Relaxed structures from a DFT study of the reaction RuCl2(CO)3* + B* → RuCl(CO)3* + BCl* on Ru(0001) precovered with 23.9 B per nm²

They can include metastable forms and reference structures, such as a clean host or a free molecule. Learned potentials proposed many of the starting structures, and made any amorphous part.

A slab (B38Ru100), relaxed in rev-vdW-DF2 with the first 50 atoms held:
138
Lattice="13.5531 0 0 -6.7765 11.7373 0 0 0 27.5" pbc="T T F"
Ru 0 1.565 6
Ru 2.711 1.565 6
Ru 5.421 1.565 6
Ru 8.132 1.565 6
Ru 10.842 1.565 6
Ru -1.355 3.912 6
Ru 1.355 3.912 6
Ru 4.066 3.912 6
Ru 6.777 3.912 6
Ru 9.487 3.912 6
Ru -2.711 6.26 6
Ru 0 6.26 6
Ru 2.711 6.26 6
Ru 5.421 6.26 6
Ru 8.132 6.26 6
Ru -4.066 8.607 6
Ru -1.355 8.607 6
Ru 1.355 8.607 6
Ru 4.066 8.607 6
Ru 6.776 8.607 6
Ru -5.421 10.955 6
Ru -2.711 10.955 6
Ru 0 10.955 6
Ru 2.711 10.955 6
Ru 5.421 10.955 6
Ru 1.355 0.782 8.138
Ru 4.066 0.782 8.138
Ru 6.777 0.782 8.138
Ru 9.487 0.782 8.138
Ru 12.198 0.782 8.138
Ru 0 3.13 8.138
Ru 2.711 3.13 8.138
Ru 5.421 3.13 8.138
Ru 8.132 3.13 8.138
Ru 10.843 3.13 8.138
Ru -1.355 5.477 8.138
Ru 1.355 5.477 8.138
Ru 4.066 5.477 8.138
Ru 6.777 5.477 8.138
Ru 9.487 5.477 8.138
Ru -2.711 7.825 8.138
Ru 0 7.825 8.138
Ru 2.711 7.825 8.138
Ru 5.421 7.825 8.138
Ru 8.132 7.825 8.138
Ru -4.066 10.172 8.138
Ru -1.355 10.172 8.138
Ru 1.355 10.172 8.138
Ru 4.066 10.172 8.138
Ru 6.777 10.172 8.138
Ru 0.008 1.601 10.244
Ru 5.42 1.554 10.225
Ru 8.159 1.568 10.246
Ru 10.837 1.579 10.218
Ru 2.747 6.242 10.22
Ru -2.711 6.269 10.231
Ru -0.024 6.251 10.229
Ru 8.109 6.271 10.213
Ru -1.351 8.618 10.233
Ru 4.076 8.603 10.243
Ru 0.023 10.937 10.236
Ru 5.429 10.946 10.227
Ru 2.726 1.576 10.261
Ru -1.345 3.906 10.288
Ru 1.372 3.884 10.253
Ru 4.064 3.88 10.265
Ru 6.785 3.901 10.275
Ru 9.495 3.898 10.27
Ru 5.431 6.292 10.263
Ru -4.064 8.625 10.281
Ru 1.351 8.604 10.279
Ru 6.761 8.6 10.275
Ru -5.417 10.933 10.301
Ru -2.746 10.95 10.25
Ru 2.704 10.95 10.283
Ru 6.838 0.772 12.284
Ru 12.231 0.78 12.309
Ru 1.377 5.482 12.319
Ru 9.541 5.48 12.322
Ru -1.352 10.197 12.331
Ru 4.128 0.716 12.388
Ru 1.298 0.778 12.4
Ru 9.431 0.782 12.433
Ru 5.485 3.063 12.421
Ru 8.121 3.153 12.432
Ru 4.054 5.433 12.441
Ru -1.382 5.497 12.435
Ru 6.776 5.451 12.362
Ru -2.719 7.84 12.398
Ru -0.04 7.774 12.433
Ru 2.622 7.773 12.385
Ru 6.753 10.19 12.446
Ru 4.042 10.258 12.42
Ru 10.814 3.144 12.521
Ru 8.16 7.866 12.539
Ru -0.007 3.136 12.594
Ru 2.698 3.055 12.643
Ru 5.362 7.887 12.631
Ru 1.3 10.133 12.778
Ru -4.09 10.255 12.8
B 5.341 6.172 13.814
B 3.81 8.722 13.797
B 10.788 1.5 13.856
B 2.716 1.222 14.025
B 5.719 1.29 13.971
B 4.192 3.813 14.022
B 1.377 4.01 13.966
B 10.695 4.768 14.033
B -0.019 4.958 14.036
B -1.308 2.292 14.126
B -1.401 3.988 14.07
B 2.862 4.841 14.125
B 8.113 6.332 14.065
B -3.967 7.275 14.148
B -1.37 8.87 14.066
B 6.72 11.709 14.104
B 4.155 2.003 14.2
B 8.186 4.605 14.229
B 1.281 7.17 14.157
B 7.052 8.767 14.196
B -3 8.719 14.318
B 0.388 8.67 14.305
B 2.138 8.667 14.308
B -4.671 8.911 14.326
B -0.407 10.226 14.343
B 2.946 10.165 14.304
B 3.711 11.636 14.258
B 1.907 11.651 14.31
B 7.032 0.003 14.415
B 1.662 0.062 14.394
B 6.758 3.801 14.352
B 6.554 7.223 14.432
B -5.751 10.268 14.351
B 12.037 0.671 14.61
B 6.689 5.549 14.602
B 1.432 5.56 14.643
B 5.465 2.87 14.698
B 9.5 5.619 14.656
